DFT results

## amorphous Si62Mg17Y11Al10 oxynitride with 56% N
r2SCAN+rVV10 results
remark: a learned potential made the glass; this method failed its lab check; its conductivities tend to be low
κAF(100 K): 0.450 W/m·K
κAF(150 K): 0.687 W/m·K
κAF(200 K): 0.863 W/m·K
κAF(250 K): 0.992 W/m·K
κAF(400 K): 1.21 W/m·K
κAF(500 K): 1.29 W/m·K